First-principles data

Crystal  Space group  experimental value  Method  Result
hexagonal Pd$_2$Ge  P$\bar{6}$2m  -  r2SCAN  electrical resistivity along the a axis at 300 K 18 μΩ·cm; c-axis resistivity at 300 K 14 μΩ·cm
YRh$_4$Ge$_6$  I$\bar{4}$2m  -  r2SCAN  electrical resistivity along the a axis at 300 K 46 μΩ·cm; c-axis resistivity at 300 K 370 μΩ·cm
Nb$_3$Se$_2$  I4/mmm  -  r2SCAN  electrical resistivity along the a axis at 300 K 19 μΩ·cm; c-axis resistivity at 300 K 400 μΩ·cm
ScSi$_3$  Cmcm  -  r2SCAN  electrical resistivity along the a axis at 300 K 16 μΩ·cm; 300 K resistivity in the b direction 39 μΩ·cm; c-axis resistivity at 300 K 15 μΩ·cm
Co$_5$Al  Cmmm  -  PBEsol  electrical resistivity along the a axis at 300 K 8.8 μΩ·cm; 300 K resistivity in the b direction 14 μΩ·cm; c-axis resistivity at 300 K 8.9 μΩ·cm
CaTaIr2Al  I-4m2  -  r2SCAN  electrical resistivity along the a axis at 300 K 47 μΩ·cm; c-axis resistivity at 300 K 38 μΩ·cm
L12 Mn$_3$Sb  Pm$\bar{3}$m  -  PBEsol  electrical resistivity along the a axis at 300 K 37 μΩ·cm; c-axis resistivity at 300 K 27 μΩ·cm
CaYPt2  P4/mmm  -  PBEsol + SOC  electrical resistivity along the a axis at 300 K 8.3 μΩ·cm; c-axis resistivity at 300 K 8.5 μΩ·cm
LaMgZn$_2$In  I$\bar{4}$m2  -  r2SCAN  electrical resistivity along the a axis at 300 K 22 μΩ·cm; c-axis resistivity at 300 K 22 μΩ·cm
BiIn$_3$Te$_2$  I4/mmm  -  PBEsol + SOC  electrical resistivity along the a axis at 300 K 22 μΩ·cm; c-axis resistivity at 300 K 36 μΩ·cm
MgPt$_5$P  P4/mmm  -  r2SCAN  electrical resistivity along the a axis at 300 K 15 μΩ·cm; c-axis resistivity at 300 K 15 μΩ·cm
ScMo  P4/nmm  -  r2SCAN  electrical resistivity along the a axis at 300 K 15 μΩ·cm; c-axis resistivity at 300 K 41 μΩ·cm
Ca$_3$Al$_2$Si$_2$  Immm  -  r2SCAN  electrical resistivity along the a axis at 300 K 26 μΩ·cm; 300 K resistivity in the b direction 33 μΩ·cm; c-axis resistivity at 300 K 300 μΩ·cm
NiPo  P63/mmc  -  r2SCAN  electrical resistivity along the a axis at 300 K 15 μΩ·cm; c-axis resistivity at 300 K 13 μΩ·cm
YbAuBi  P6$_3$mc  -  r2SCAN  electrical resistivity along the a axis at 300 K 77 μΩ·cm; c-axis resistivity at 300 K 110 μΩ·cm
YNiBC  P4/nmm  -  r2SCAN  electrical resistivity along the a axis at 300 K 16 μΩ·cm; c-axis resistivity at 300 K 19 μΩ·cm
nickel monophosphide  Cmc2$_1$  -  r2SCAN  electrical resistivity along the a axis at 300 K 78 μΩ·cm; 300 K resistivity in the b direction 69 μΩ·cm; c-axis resistivity at 300 K 28 μΩ·cm
CaAu  Cmcm  -  r2SCAN  electrical resistivity along the a axis at 300 K 22 μΩ·cm; 300 K resistivity in the b direction 19 μΩ·cm; c-axis resistivity at 300 K 10 μΩ·cm
VMnPd$_6$  P4/mmm  -  PBEsol  electrical resistivity along the a axis at 300 K 21 μΩ·cm; c-axis resistivity at 300 K 69 μΩ·cm
Pt$_2$In$_3$  P$\bar{3}$m1  -  PBEsol + SOC  electrical resistivity along the a axis at 300 K 8.8 μΩ·cm; c-axis resistivity at 300 K 18 μΩ·cm
Pd$_3$Te$_2$  Cmcm  -  r2SCAN  electrical resistivity along the a axis at 300 K 33 μΩ·cm; 300 K resistivity in the b direction 72 μΩ·cm; c-axis resistivity at 300 K 29 μΩ·cm
tantalum disilicide  I4/mmm  TaSi2 (CrSi2 type, P6222): resistivity = 40.1 μΩ cm (single crystal, in the basal plane, 298 K); TaSi2 (P6222): resistivity = 20.2 μΩ cm (single crystal, along c, 293 K)  PBEsol + SOC  electrical resistivity along the a axis at 300 K 9.1 μΩ·cm; c-axis resistivity at 300 K 12 μΩ·cm
Ti$_2$GeSi$_3$  Pmmn  -  r2SCAN  electrical resistivity along the a axis at 300 K 16 μΩ·cm; 300 K resistivity in the b direction 14 μΩ·cm; c-axis resistivity at 300 K 47 μΩ·cm
MgRh$_4$Zn$_2$Ge  P4/mmm  -  r2SCAN  electrical resistivity along the a axis at 300 K 4.2 μΩ·cm; c-axis resistivity at 300 K 4.7 μΩ·cm